First-principles data

Compound; Symmetry; Case; Method; Remark; Threshold defect concentration (lowering the lattice thermal conductivity at 300 K by 10%) [cm⁻³]; Threshold defect concentration (lowering the lattice thermal conductivity at 300 K by 50%) [cm⁻³]
zinc-blende AlAs; F-43m; substitutional Hf impurity at the Al site, charge +1, no free-carrier scattering; PBEsol (partly with r2SCAN force constants) + T-matrix and Boltzmann transport; "the same calculation in r2SCAN missed its lab check on dopants that give free carriers; the defect's scattering is probably a little low"; 1.3e+18; 3.2e+19